| crystal | system | functional | remark | result |
|---|---|---|---|---|
| bare Cu(100) surface | reaction [C4H9S]* + MoCl5 → Cl* + [C4H9S]MoCl4 at a full inhibitor layer of butanethiol (bound by BuSH → C4H9S* + ½ H2; 5.9 per nm²), less one molecule per cell,, 1.01 nm² surface unit cell, gas-phase pressure of 10 Pa | transition-state theory on optB88-vdW//r2SCAN+rVV10 | not checked against measurements; from a constrained structure, not a true saddle; the adsorbed precursor is ionized, so this holds only at about one per cell; the reference layer relaxed to a lower form; the top may be a constrained point on the way into the layer; with estimated vibrations | lg(r_net / s⁻¹) per site, competing pathways excluded, T = 250 °C 3.7; lg(r_net / s⁻¹) per site, competing pathways excluded, T = 400 °C 4.1; lg(r_net / s⁻¹) per site, competing pathways excluded, T = 550 °C 4.0 |
| TiN (100), bare | reaction [CH3O3S]* + MoO2Cl2 → Cl* + [CH3O3S]MoO2Cl* at a full inhibitor layer of methanesulfonic acid (bound by MeSO3H → CH3SO3* + ½ H2; 5.6 per nm²), 1.78 nm² surface unit cell, gas-phase pressure of 10 Pa | transition-state theory on rev-vdW-DF2//r2SCAN+rVV10 | not checked against measurements; from a constrained structure, not a true saddle; its electronic state is in doubt; the final products' energy is unknown; with estimated vibrations | lg(r_net / s⁻¹) per site, competing pathways excluded, T = 250 °C -44.2; lg(r_net / s⁻¹) per site, competing pathways excluded, T = 400 °C -34.8; lg(r_net / s⁻¹) per site, competing pathways excluded, T = 550 °C -28.8 |
| amorphous HfO2 with 6.7 OH/nm² | reaction O-H* + Hf(OiPr)4 → O-Hf(OiPr)3* + iPrOH (Hf(OiPr)4 = tetraisopropoxohafnium) at a full inhibitor layer of (dimethylamino)trimethylsilane (bound by SiMe3(NMe2) + H* → SiC3H9* + C2H7N; 2.5 per nm²), less one molecule per cell,, 1.19 nm² surface unit cell, gas-phase pressure of 10 Pa | transition-state theory on rev-vdW-DF2//r2SCAN+rVV10 | not checked against measurements; one patch of a glass that a learned potential made; with estimated vibrations | lg(r_net / s⁻¹) per site, competing pathways excluded, T = 150 °C 1.8; lg(r_net / s⁻¹) per site, competing pathways excluded, T = 250 °C 0.1; lg(r_net / s⁻¹) per site, competing pathways excluded, T = 350 °C -1.0 |
| bare Ru(0001) surface | reaction Ru(tmm)(CO)3 → C7H5O3Ru* + H* (by C-H scission; Ru(tmm)(CO)3 = tricarbonyl(trimethylenemethane)ruthenium) at a full inhibitor layer of butanoic acid (bound by nPrCOOH → C4H7O2* + ½ H2; 6.3 per nm²), 1.57 nm² surface unit cell, gas-phase pressure of 10 Pa | transition-state theory on r2SCAN+rVV10 | not checked against measurements; from a constrained structure, not a true saddle; the final products' energy is unknown; the inhibitors move aside, over an unknown barrier; with estimated vibrations | lg(r_net / s⁻¹) per site, competing pathways excluded, T = 150 °C -82.5; lg(r_net / s⁻¹) per site, competing pathways excluded, T = 250 °C -67.0; lg(r_net / s⁻¹) per site, competing pathways excluded, T = 350 °C -56.4 |
| OCH3-functionalized α-cristobalite SiO2(101) (4.9 groups nm⁻²) | reaction OMe* + MoOCl4 → MoOCl4(OMe)* (bound by one of its O in the place of that OMe), 1.63 nm² surface unit cell, gas-phase pressure of 10 Pa | transition-state theory on HSE06-D3(BJ)//r2SCAN+rVV10 | r2SCAN+rVV10 missed its lab check on sticking probabilities; an unconfirmed saddle; the product can fall back, so it assumes a further step that takes 1 s; with estimated vibrations | lg(r_net / s⁻¹) per site, competing pathways excluded, T = 150 °C -10.4; lg(r_net / s⁻¹) per site, competing pathways excluded, T = 250 °C -10.9; lg(r_net / s⁻¹) per site, competing pathways excluded, T = 350 °C -11.5; lg(r_net / s⁻¹) per site, competing pathways excluded, T = 450 °C -11.9 |
| bare W(110) surface | reaction WOCl4 → WOCl3* + Cl* at a full inhibitor layer of aniline (bound by aniline → C6H6N* + ½ H2; 2.7 per nm²), 1.48 nm² surface unit cell, gas-phase pressure of 10 Pa | transition-state theory on rev-vdW-DF2//r2SCAN+rVV10 | not checked against measurements; each molecule is taken to wait as the bound ion; from a constrained structure, not a true saddle; the adsorbed precursor is ionized, so this holds only at about one per cell; the product can fall back, so it assumes a further step that takes 1 s; with estimated vibrations | lg(r_net / s⁻¹) per site, competing pathways excluded, T = 250 °C 0.3; lg(r_net / s⁻¹) per site, competing pathways excluded, T = 400 °C -1.5; lg(r_net / s⁻¹) per site, competing pathways excluded, T = 550 °C -3.7 |